According to PET-OMAD-S (machine-learned potential), tetragonal NZr$_2$ (space group P4$_2$/mnm, #136) has a Voigt–Reuss–Hill shear modulus of 94.09 GPa, an isotropic Young's modulus in the Voigt–Reuss–Hill (VRH) scheme of 238.0 GPa, an elastic tensor component C$_{11}$ of 246.9 GPa, an elastic tensor component C$_{12}$ of 149.4 GPa, an elastic tensor component C$_{13}$ of 98.07 GPa and an elastic tensor component C$_{33}$ of 334.8 GPa.
According to r2SCAN meta-GGA, trigonal ordered Ge$_{0.5}$Si$_{2.5}$C (space group P3m1, #156) has a lowest optical phonon frequency at Γ (imaginary shown as negative) of 83.24 cm-1.
At the HSE12s level, tetragonal Al$_4$BaRhSi$_2$ (space group P4/mmm, #123) shows a cell volume per atom of 18.8 Å3/atom.
According to DFT (PBEsol), Hg3SSeTe (space group Cm, monoclinic) has a ΔH$_f$ of -0.17 eV per atom.
At the r2SCAN meta-GGA level, cubic MgRu$_4$Zr (space group F-43m, #216) (+2% biaxial strain in the (001) plane) shows a crystal density of 8.916 g/cm3, an average nearest-neighbor distance of 2.681 angstrom, a distance from magnesium to the closest atom in its first coordination shell of 2.941 angstrom, a longest center-to-vertex distance in the Mg coordination polyhedron of 3.158 angstrom and a relative change in the (001) interplanar spacing of -2.965 %.
According to DFT (PBEsol), rhombohedral AlB$_2$GaO$_7$Sr (space group R3, #146) (-1.5% biaxial strain in the (0001) plane) has a lowest optical phonon frequency at Γ (imaginary shown as negative) of -36.07 cm-1.
Experimentally, BN (F-43m) has a band gap of 6.4 eV (cubic). At the HSE06 hybrid DFT level, cubic BN (space group F-43m, #216) shows a computed bandgap of 5.92 eV.
At the MACE-MPA-0 (machine-learned potential) level, Ta2NbCo6Ga3 (space group Immm) shows a cell volume per atom of 13.0 Å3/atom.
According to DFT (PBEsol), HfMoS3Te (space group P3m1) (on the lattice of TiMoS3Te) has a computed bandgap of 0.00 eV.
According to DFT (PBEsol), monoclinic FInMoO$_4$ (space group C2/m, #12) (+3% uniaxial strain along [001]) has a static dielectric constant ε$_0$ of 6.1.
According to vdW-DF, monoclinic Cu$_2$MgO$_4$Si (space group C2/m, #12) has a cell volume per atom of 10.9 Å3/atom.
According to PET-OMat-S (machine-learned potential), orthorhombic Ag$_2$RuW (space group Amm2, #38) (remark: without LO-TO splitting) has an ω$_{max}$(Γ) of 215 cm-1.
According to HSEsol, tetragonal BiIn (space group P4/nmm, #129) (+2.25% shear strain between [100] and [001]) has an average v$_F$ of 7.405 10⁵ m/s, a ΔE vs. the undeformed cell of 1.550 meV/atom and a shear component of the stress tensor of 0.743 GPa.
At the HSE06+D3 level, tetragonal AsO$_5$V (space group P4/nmm, #129) (on the lattice of VPO5) (remark: without LO-TO splitting) shows an ω$_{max}$(Γ) of 1130 cm-1.
At the HSE06 hybrid DFT level, hexagonal AgAuTeY$_2$ (space group P-6m2, #187) shows a computed bandgap of 0.00 eV.
At the AM05 level, tetragonal ordered RbNaSe$_{0.5}$Te$_{0.5}$ (space group P4mm, #99) (on the lattice of K2Na2SeTe) shows a computed bandgap of 2.07 eV.